Calculated properties

r2SCAN gives Mn3Ni4Cu2Al3 in Immm, No. 71 a formation enthalpy of -0.41 eV/atom.
r2SCAN predicts that KLaCu2As2 in C2/m has an average volume per atom of 22.5 Å³/atom.
r2SCAN predicts that TaMnCoAl in F-43m, No. 216 has a shear modulus G of 145.7 GPa and an E of 360 GPa.
PBEsol predicts that CdPoO3 in Pna21, No. 33 has a Debye sound velocity of 2.17 km/s, a longitudinal sound velocity along the fastest direction of 4.55 km/s, a minimum sound velocity over all directions of 1.37 km/s, an acoustic impedance Z (polycrystal) of 34.5 MRayl and a minimum lattice thermal conductivity at room temperature (Cahill model) of 0.70 W/(m K).